First-principles data

Formula, Space group, Case, Functional, Result
CsAg3Se2, "P-3m1, #164", -, r2SCAN, "wavenumber of the lowest-lying optical phonon at the Brillouin zone centre (negative if imaginary) 45.53 1/cm; Tr(κL)/3 at 300 K 0.627 W m⁻¹ K⁻¹; κL (⊥ c, 300 K) 0.772 W m⁻¹ K⁻¹; phonon thermal conductivity along the c-axis at 300 K 0.336 W m⁻¹ K⁻¹; isotopically pure lattice thermal conductivity κ_pure at 300 K, averaged over x, y and z 0.628 W m⁻¹ K⁻¹"
β-molybdenum diboride, "R-3m, #166", pressure: 10 GPa, HSE06, wavenumber of the lowest-lying optical phonon at the Brillouin zone centre (negative if imaginary) 208.0 1/cm
CsGaCdBr6, "P312, #149", -, PBEsol, "wavenumber of the lowest-lying optical phonon at the Brillouin zone centre (negative if imaginary) 32.41 1/cm; orientationally averaged electronic relative permittivity εr,∞ 3.318; n_avg (long-wavelength limit, mean over directions) 1.822; birefringence Δn (ne − no) -0.184"
MoPt2, "I4/mmm, #139", -, HSE06, wavenumber of the lowest-lying optical phonon at the Brillouin zone centre (negative if imaginary) 48.31 1/cm
Mn2PtGe, "P4/mmm, #123", -3.6% axial strain in the [100] direction, PBEsol, wavenumber of the lowest-lying optical phonon at the Brillouin zone centre (negative if imaginary) 130.0 1/cm
MnPd2Pb, "Fm-3m, #225", -, LDA, wavenumber of the lowest-lying optical phonon at the Brillouin zone centre (negative if imaginary) 101.3 1/cm
Ca2PtAuP2, P-6m2, "+4.5% biaxial strain in the (001) plane, other dimensions held", SevenNet-0 (machine-learned potential), wavenumber of the lowest-lying optical phonon at the Brillouin zone centre (negative if imaginary) 18.83 1/cm
MgAu2Al, "Cm, #8", -, PET-OMAD-S (machine-learned potential), wavenumber of the lowest-lying optical phonon at the Brillouin zone centre (negative if imaginary) 71.81 1/cm